With hybrid DFT (HSE06), we obtain for the (101̄0) surface plane of Cu₂Ni₇ in No. 189 (5.9 Å thick film) a calculated bandgap of 0.00 eV.